First-principles data

| formula | symmetry | case | functional | remark | result |
|---|---|---|---|---|---|
| orthorhombic ordered Sn0.5Ge0.25Si0.25 | Pmm2, #25 | - | AM05 | - | ΔH_f 0.1 eV atom⁻¹ |
| rhombohedral Al6Si5 (aluminum silicide) | R-3c, #167 | ε_biax = -2.4% in the (0001) plane | r2SCAN | - | lowest zone-centre optic mode frequency (negative when imaginary) 65.89 1/cm |
| tetragonal intermetallic ScAuAg | I4mm, #107 | under uniaxial strain of +1% in the [110] direction | r2SCAN | without LO-TO splitting | highest optical phonon frequency at Γ 218 1/cm |
| niobium metal | - | (001) biaxial strain, ε_∥ = +2%, ε_⊥ = 0 | GFN1-xTB (tight binding) | - | strain-induced change in total energy 10.68 meV/atom; mean in-plane normal stress in the tension-positive convention 3.903 GPa |